Mo(Li) Σ3 (111)/[1-10] symmetric tilt grain boundary, bcc Mo host with Li at the boundary, most stable site, one solute atom per 0.69 nm²
functional: r2SCAN
shortest Li-Mo distance from the solute: 2.21 Å
Bader charge of the Li solute: 0.78 e
Voronoi volume of the Li solute: 12.9 Å³